We ran r2SCAN+rVV10 on the band of the bend of SiH bonded to three N (the lower in wavenumber of 2 such; 15 modes per cell) on β-Si3N4(0001) with 6.0 Si-H and 6.0 NH per nm² (1.5 nm² cell) (remark: not checked against measurements) and found that its infrared intensity (per cell, field normal to the surface) is 67 km/mol. We ran PBEsol on the band of the symmetric C-H stretch of CH2 bonded to C and N (one mode per cell) at the reacting site after the step Si-H* + Hf(NEtMe)4 → Si-Hf(NEtMe)3* + HNEtMe on H-passivated Si(100)-2×1 surface made up of H–Si–Si–H dimers (1.2 nm² cell) (remark: not checked against measurements; the product may have lower forms) and found that its infrared intensity (per cell, field normal to the surface) is 2.4 km/mol. We ran PBEsol on the band of the antisymmetric deformation of SiH3 bonded to O (2 modes per cell) at the reacting site after the step O-H* + SiH3(NiPr2) → O-SiH3* + HNiPr2 on OH-terminated α-cristobalite SiO2(101) with 4.9 single Si-OH groups per nm² (1.6 nm² cell) (remark: not checked against measurements; the product may have lower forms; rough, from few k-points) and found that its infrared intensity (per cell, summed over both in-plane directions) is 120 km/mol. We ran rev-vdW-DF2 on the band of the rock of CH3 bonded to N (mixed with the rock of CH3 bonded to C; the highest in wavenumber of 3 such; 3 modes per cell) at the reacting site after the step N-H* + Hf(NEtMe)4 → N-Hf(NEtMe)3* + HNEtMe on AlN(10-10) with 1 ML NH2 atop surface Al and 1 ML H atop surface N (one per site) (0.9 nm² cell) (remark: not checked against measurements; the product may have lower forms) and found that its infrared intensity (per cell, field normal to the surface) is 4.4 km/mol. When the band of the Ge-H stretch of GeH bonded to three Ge (2 modes per cell) at the reacting site before the step Si2H6(g) → Si2H5* + H* (at two bonded surface atoms (bare Ge and bare Ge)) on otherwise H-covered Ge(110) (1.4 nm² cell) is calculated with rev-vdW-DF2 (remark: not checked against measurements), the infrared intensity (per cell, field normal to the surface) is 31 km/mol. When the band of the O-H stretch of OH bonded to two Sr (4 modes per cell) on hydroxylated tetragonal SrTiO3(001), SrO-ended, with 3.3 OH that bridge two Sr and 3.3 lattice OH per nm² (1.2 nm² cell) is calculated with r2SCAN+rVV10 (remark: not checked against measurements; the real surface's full reconstruction is left out), the infrared intensity (per cell, field normal to the surface) is 21 km/mol. We ran rev-vdW-DF2 on the band of the antisymmetric C-H stretch of CH3 bonded to Si (the higher in wavenumber of 2 such; 3 modes per cell) at the reacting site after the step SiMe3(NMe2) → SiMe3* + NMe2* on adsorbate-free (0001) surface of the α polymorph of Al2O3 (1.4 nm² cell) (remark: not checked against measurements; the product may have lower forms) and found that its infrared intensity (per cell, field normal to the surface) is 0.3 km/mol. When the band of the rock of CH3 bonded to Si (mixed with the antisymmetric Si-C stretch of CH3 bonded to Si; the 3rd highest in wavenumber of 3 such; 3 modes per cell) at the reacting site after the step O-H* + SiMe3Cl → O-SiMe3* + HCl on hydroxyl-terminated monoclinic HfO2(-111) with 2.3 terminal and 2.3 bridged OH per nm² (1.3 nm² cell) is calculated with PBEsol (remark: not checked against measurements; the product may have lower forms; rough, from few k-points), the infrared intensity (per cell, summed over both in-plane directions) is 4.6 km/mol.